(101) surface of α-cristobalite SiO₂ with 4.9 Q³ silanols/nm², band of the skeletal bend at CH bonded to two C and Ru (mixed with the Ru-C stretch of C bonded to O and Ru; skeletal bend at Ru bonded to six C and O; the lower in wavenumber of 2 such; one mode per cell) at the reacting site after the step Ru(chd)(CO)3 → Ru(chd)(CO)2* + CO (chd = 1,3-cyclohexadiene), 1.6 nm² cell; DFT (PBEsol) (remark: not checked against measurements; the product may have lower forms); IR intensity per cell with the field normal to the surface 0.1 km/mol